Compound & Space group & Theory & Result \\
\hline
MoCaO$_{4}$ & I4$_{1}$/amd & r²SCAN + SOC & valence-band spin splitting 0.00 meV; α (VB spin splitting) 0.00 eV Å; magnitude of the conduction-band spin splitting 0.00 meV; linear spin-splitting coefficient of the conduction band 0.00 eV Å \\
CaCsBr$_{3}$ & I4/mcm & r²SCAN + SOC & valence-band spin splitting 0.00 meV; α (VB spin splitting) 0.00 eV Å; magnitude of the conduction-band spin splitting 0.00 meV; linear spin-splitting coefficient of the conduction band 0.00 eV Å \\
CdLa$_{2}$O$_{2}$Se$_{2}$ & P4$_{2}$/nmc & r²SCAN + SOC & valence-band spin splitting 0.00 meV; α (VB spin splitting) 0.00 eV Å; magnitude of the conduction-band spin splitting 0.00 meV; linear spin-splitting coefficient of the conduction band 0.00 eV Å \\
LiBi3O4Cl2 & Amm2 & r²SCAN + SOC & valence-band spin splitting 13 meV; magnitude of the conduction-band spin splitting 180 meV; linear spin-splitting coefficient of the conduction band 1.3 eV Å \\
Sr$_{2}$GeO$_{4}$ & I4/mmm & r²SCAN + SOC & valence-band spin splitting 0.00 meV; α (VB spin splitting) 0.00 eV Å; magnitude of the conduction-band spin splitting 0.00 meV; linear spin-splitting coefficient of the conduction band 0.00 eV Å \\
SrGa2O4 & P21/c & r²SCAN + SOC & valence-band spin splitting 0.00 meV; α (VB spin splitting) 0.00 eV Å; magnitude of the conduction-band spin splitting 0.00 meV; linear spin-splitting coefficient of the conduction band 0.00 eV Å \\
Sr2CeZnS5 & Cmc21 & r²SCAN + SOC & valence-band spin splitting 0.00 meV; magnitude of the conduction-band spin splitting 1 meV \\
C3H5ClCu2N4S & C2/c & r²SCAN + SOC & valence-band spin splitting 0.00 meV; α (VB spin splitting) 0.00 eV Å; magnitude of the conduction-band spin splitting 0.00 meV; linear spin-splitting coefficient of the conduction band 0.00 eV Å \\
C$_{12}$H$_{10}$Cl$_{2}$N$_{2}$Zn & P$\bar{1}$ & r²SCAN + SOC & valence-band spin splitting 0.00 meV; α (VB spin splitting) 0.00 eV Å; magnitude of the conduction-band spin splitting 0.00 meV; linear spin-splitting coefficient of the conduction band 0.00 eV Å \\
Cs2Cu2ThSe4 & C2/m & r²SCAN + SOC & valence-band spin splitting 0.00 meV; α (VB spin splitting) 0.00 eV Å; magnitude of the conduction-band spin splitting 0.00 meV; linear spin-splitting coefficient of the conduction band 0.00 eV Å \\
Ge2P2S6 & P21/c & r²SCAN + SOC & valence-band spin splitting 0.00 meV; α (VB spin splitting) 0.00 eV Å; magnitude of the conduction-band spin splitting 0.00 meV; linear spin-splitting coefficient of the conduction band 0.00 eV Å \\
W$_{3}$CsBr$_{3}$Cl$_{4}$ & P$\bar{3}$1c & r²SCAN + SOC & valence-band spin splitting 0.00 meV; α (VB spin splitting) 0.00 eV Å; magnitude of the conduction-band spin splitting 0.00 meV; linear spin-splitting coefficient of the conduction band 0.00 eV Å \\
FeGeS & P21/c & r²SCAN + SOC & valence-band spin splitting 0.00 meV; α (VB spin splitting) 0.00 eV Å; magnitude of the conduction-band spin splitting 0.00 meV; linear spin-splitting coefficient of the conduction band 0.00 eV Å \\
Ra$_{2}$PI & R$\bar{3}$m & r²SCAN + SOC & valence-band spin splitting 0.00 meV; α (VB spin splitting) 0.00 eV Å; magnitude of the conduction-band spin splitting 0.00 meV; linear spin-splitting coefficient of the conduction band 0.00 eV Å \\
PbGeS$_{3}$ & P2$_{1}$/c & r²SCAN + SOC & valence-band spin splitting 0.00 meV; α (VB spin splitting) 0.00 eV Å; magnitude of the conduction-band spin splitting 0.00 meV; linear spin-splitting coefficient of the conduction band 0.00 eV Å \\
Cs5BiO & Immm & r²SCAN + SOC & valence-band spin splitting 0.00 meV; α (VB spin splitting) 0.00 eV Å; magnitude of the conduction-band spin splitting 0.00 meV; linear spin-splitting coefficient of the conduction band 0.00 eV Å \\
C5H8N2 & P21/c & r²SCAN + SOC & valence-band spin splitting 0.00 meV; α (VB spin splitting) 0.00 eV Å; magnitude of the conduction-band spin splitting 0.00 meV; linear spin-splitting coefficient of the conduction band 0.00 eV Å \\
Mo$_{5}$Bi$_{14}$O$_{36}$ & C2 & r²SCAN + SOC & valence-band spin splitting 1 meV; magnitude of the conduction-band spin splitting 18 meV \\
ZnSr$_{2}$SbAs & P2$_{1}$/m & r²SCAN + SOC & valence-band spin splitting 0.00 meV; α (VB spin splitting) 0.00 eV Å; magnitude of the conduction-band spin splitting 0.00 meV; linear spin-splitting coefficient of the conduction band 0.00 eV Å \\
CuP$_{4}$S$_{3}$Br & Cmce & r²SCAN + SOC & valence-band spin splitting 0.00 meV; α (VB spin splitting) 0.00 eV Å; magnitude of the conduction-band spin splitting 0.00 meV; linear spin-splitting coefficient of the conduction band 0.00 eV Å \\
TaNaO$_{2}$ & P6$_{3}$/mmc & r²SCAN + SOC & valence-band spin splitting 0.00 meV; α (VB spin splitting) 0.00 eV Å; magnitude of the conduction-band spin splitting 0.00 meV; linear spin-splitting coefficient of the conduction band 0.00 eV Å \\
Ba(NH3)2S2 & P-1 & r²SCAN + SOC & valence-band spin splitting 0.00 meV; α (VB spin splitting) 0.00 eV Å; magnitude of the conduction-band spin splitting 0.00 meV; linear spin-splitting coefficient of the conduction band 0.00 eV Å \\
PbSeHI & P6$_{3}$mc & r²SCAN + SOC & valence-band spin splitting 120 meV; magnitude of the conduction-band spin splitting 51 meV; linear spin-splitting coefficient of the conduction band 0.81 eV Å \\
SbNSe & P2$_{1}$/c & r²SCAN + SOC & valence-band spin splitting 0.00 meV; α (VB spin splitting) 0.00 eV Å; magnitude of the conduction-band spin splitting 0.00 meV; linear spin-splitting coefficient of the conduction band 0.00 eV Å \\
H2TeCl6 & C2/c & r²SCAN + SOC & valence-band spin splitting 0.00 meV; α (VB spin splitting) 0.00 eV Å; magnitude of the conduction-band spin splitting 0.00 meV; linear spin-splitting coefficient of the conduction band 0.00 eV Å \\
Al$_{2}$S$_{3}$ & Fddd & r²SCAN + SOC & valence-band spin splitting 0.00 meV; α (VB spin splitting) 0.00 eV Å; magnitude of the conduction-band spin splitting 0.00 meV; linear spin-splitting coefficient of the conduction band 0.00 eV Å \\
C12H6F6N2O & C2/c & r²SCAN + SOC & valence-band spin splitting 0.00 meV; α (VB spin splitting) 0.00 eV Å; magnitude of the conduction-band spin splitting 0.00 meV; linear spin-splitting coefficient of the conduction band 0.00 eV Å \\
V$_{2}$PbO$_{6}$ & C2/m & r²SCAN + SOC & valence-band spin splitting 0.00 meV; α (VB spin splitting) 0.00 eV Å; magnitude of the conduction-band spin splitting 0.00 meV; linear spin-splitting coefficient of the conduction band 0.00 eV Å \\
SnBiTlS$_{3}$ & P2$_{1}$/m & r²SCAN + SOC & valence-band spin splitting 0.00 meV; α (VB spin splitting) 0.00 eV Å; magnitude of the conduction-band spin splitting 0.00 meV; linear spin-splitting coefficient of the conduction band 0.00 eV Å \\
SnNa$_{3}$Si$_{3}$O$_{9}$F & C2/m & r²SCAN + SOC & valence-band spin splitting 0.00 meV; α (VB spin splitting) 0.00 eV Å; magnitude of the conduction-band spin splitting 0.00 meV; linear spin-splitting coefficient of the conduction band 0.00 eV Å \\
AlNaSe$_{2}$ & C2/c & r²SCAN + SOC & valence-band spin splitting 0.00 meV; α (VB spin splitting) 0.00 eV Å; magnitude of the conduction-band spin splitting 0.00 meV; linear spin-splitting coefficient of the conduction band 0.00 eV Å \\
Tl2ScIO8 & Cmmm & r²SCAN + SOC & valence-band spin splitting 0.00 meV; α (VB spin splitting) 0.00 eV Å; magnitude of the conduction-band spin splitting 0.00 meV; linear spin-splitting coefficient of the conduction band 0.00 eV Å \\